Simulation summary

Crystal  Symmetry  Case  Functional  Theoretical maximum gap around the Fermi energy [eV]  Theoretical gap between the highest occupied and lowest unoccupied levels [eV]  experiment
orthorhombic GaSBr  Pmmn  iodine at the bromine position, substituted fraction x = 1/8  DFT-LDA  1.235  1.235  -
4H-SiC  -  boron at the silicon position (site 2 of 2), substituted fraction x = 1/16  DFT (PBEsol)  1.865  0.000  undoped SiC (4H, P63mc): band gap = 3.3 eV (indirect)
hexagonal Ge3Si3N8  P-6  antimony at the germanium position, Sb doping level: 16.7%  HSE06 hybrid DFT  2.850  0.000  -
chalcopyrite LiGaTe2  I-42d  -  DFT (PBEsol)  1.714  1.714  band gap = 2.31 eV (chalcopyrite)